DFT results

Compound	Space group	Functional	Calculated excess of the optical onset over the energy gap [eV]	Direct absorption onset at α = 10 μm⁻¹ [eV]	Linear absorption coefficient (direct transitions, 589 nm) [per μm]	Limiting efficiency of a 0.5-micrometre-thick solar cell based on the direct absorption spectrum [%]
AuSbSe3	C2/m	r2SCAN+rVV10 shifted to the HSE06 gap	0.26	0.85	33	12.9